Simulation summary

B5Al3N8 in P3m1, #156 was studied in DFT-r2SCAN, where its V/N equals 7.6 Å³ per atom.

Within DFT-r2SCAN, BaCo2Si2O8 in P1, #1 is found to have a maximum atom-resolved spin moment of 3.020 μ_B.